CdHgZn3S3Te2 (Cm, No. 8); r2SCAN+rVV10; formation energy: -0.64 eV per atom
YScZn6 (P4/mmm, No. 123); DFT-LDA; formation energy: -0.35 eV per atom
Ti2S4Br3Cl (P1, No. 1); rVV10; formation energy: -1.23 eV per atom
Sc4InN5 (Immm, No. 71); OFR2; formation energy: -1.71 eV per atom